Cd3SeTe2 (space group P-3m1) was studied in r2SCAN, where its density equals 7.019 g/cm³, its mean distance to the nearest neighbour equals 2.958 Å, its lattice constant a equals 4.201 Å, its lattice constant c equals 10.39 Å and its mean distance from the Cd site to its 6 nearest neighbours equals 2.982 Å.